We ran r2SCAN meta-GGA on Mg₃Pt₂PdGa₃ [P6̄2m, No. 189] and found that its volume per atom is 16.7 A^3/atom. We ran MACE-MPA-0 (machine-learned potential) on Sc₂Hf₂N₃ [C2/m, No. 12] and found that its volume per atom is 13.3 A^3/atom. We ran MACE-MPA-0 (machine-learned potential) on Rh₄Co₅ [I4/mmm, No. 139] and found that its volume per atom is 12.7 A^3/atom. When Be₃HgS₄ [P4̄3m, No. 215] is calculated with HSE06 hybrid DFT, the volume per atom is 16.9 A^3/atom.